{"formula": "ScCu₅", "sg": "P6/mmm, no. 191", "xc": "DFT (r2SCAN)", "density of states within about 0.4 eV of the Fermi level [states/eV per atom]": 0.538}
{"formula": "Cr3Al4", "sg": "I4/mmm", "xc": "PET-OMat-S (machine-learned potential)", "shear modulus (Hill average) [GPa]": 82.47, "Young's modulus (Hill average) [GPa]": 206.5, "elastic constant C11 [GPa]": 228.9, "elastic constant C12 [GPa]": 110.4, "elastic constant C13 [GPa]": 103.8, "elastic constant C33 [GPa]": 171.8}